Calculated properties

In2SnS (I-42d), +0.75% biaxial strain in the (001) plane; PET-OMat-S (machine-learned potential); elastic strain energy: 0.478 meV atom⁻¹; ⟨σ∥⟩ (tension positive): 0.314 GPa
Cs4HgP2 (No. 166); PET-OMAD-S (machine-learned potential); bulk modulus: 15 GPa
InAl2GaAsBi3 (No. 6), at 1 GPa; LDA; mean atomic volume: 29 Å^3/atom
Ti2Pt2GeSi (No. 115), +1.2% biaxial strain in the (001) plane; SevenNet-l3i5 (machine-learned potential); mean atomic volume: 18 Å^3/atom